DFT results

At the vdW-DF-C09 level, the (110) facet of CuAu-type NiPt (11.4 Å slab) shows a net magnetization of 0.53 μB/atom.